DFT (PBEsol) gives vanadium(IV) oxide(R) a density of states N(E) averaged over approximately E_F ± 0.2 eV of 0.506 states/eV per atom, a spin polarization near the Fermi level of 94.90 % and a highest spin magnetic moment among all atomic sites of 1.008 μ_B.